Calculated properties

compound; space group; case; theory; result
CS₂; Pbcn; under 2 GPa; HSE06+BSE; binding energy Eb of the lowest-energy direct exciton 1.552 eV
wolframite InTaO4; P2/c; +1% biaxial strain in the (001) plane, other dimensions held; HSE06+BSE; "binding energy Eb of the lowest-energy direct exciton 0.535 eV; lowest dipole-allowed exciton energy 4.892 eV; n_BSE(589 nm) 2.244"